Calculated properties

Formula, Case, Theory, Remark, Result
"initially bare ZrN(100), after replacing 9.5 N per nm² by 2 O each", 0.84 nm² cell, r2SCAN+rVV10, "a rebuilt layer, which a real surface needn't reach; the slab may be too thin", "mean net atomic charge (Bader) of added O with 2 Zr neighbours -1.27 e; d(O-Zr), mean for added O bonded to 2 Zr 1.986 angstrom"
Ge(111) with one H on every top Ge atom after H→Cl exchange of 4.8 per nm², surface unit cell of 1.25 nm², r2SCAN+rVV10, -, "mean net atomic charge (Bader) of added Cl with 1 Ge neighbours -0.54 e; d(Cl-Ge), mean for added Cl bonded to 1 Ge 2.169 angstrom"
initially bare hexagonal La₂O₃(0001) surface with 2 F in place of each of 1.7 O per nm², surface unit cell of 1.20 nm², r2SCAN+rVV10, -, "mean net atomic charge (Bader) of added F with 2 La neighbours -0.81 e; d(F-La), mean for added F bonded to 2 La 2.411 angstrom"
"hydroxyl-terminated monoclinic ZrO₂(-111) with 4.5 bridging OH/nm², loaded with 0.8 HCl/nm²", surface unit cell of 1.33 nm², r2SCAN+rVV10, "a rebuilt layer, which a real surface needn't reach", "mean net atomic charge (Bader) of added Cl with 1 Zr neighbours -0.75 e; d(Cl-Zr), mean for added Cl bonded to 1 Zr 2.619 angstrom"